Calculated properties

| formula | symmetry | system | method | result |
|---|---|---|---|---|
| Li₅CuO₄ (100) | #2 | 9.9 Å thick film | r2SCAN+D3(BJ) | surface formation energy 1.0 J/m2 |
| Hf₄CuZn (110) | #123 | 4.5 Å thick film | r²SCAN | density of states within about 0.2 eV of the Fermi energy 1.231 states/eV per atom |